Computed values

Calculations on orthorhombic Ca3PCl3 (space group Cmmm, no. 65) with DFT-PBEsol yield a formation enthalpy of -2.1 eV atom⁻¹.

Calculations on MnNi2Al3 (space group P4/mmm) with PET-OMat-S (machine-learned potential) yield a formation enthalpy of -0.5 eV atom⁻¹.